compound  theory  smallest bond length between H of the adsorbate and Mo of the surface [Å]
adsorbed H atom on Mo(321)  rev-vdW-DF2  1.90